{"formula": "Ta2CuO6(100) surface", "sg": "P-1", "case": "10.9 Å film", "xc": "MACE-MPA-0 (machine-learned potential)", "remark": "not the ground state", "surface energy [J/m²]": 0.71}
{"formula": "ScAgSe2", "sg": "P-3m1", "xc": "HSE", "theoretical band gap [eV]": 1.54}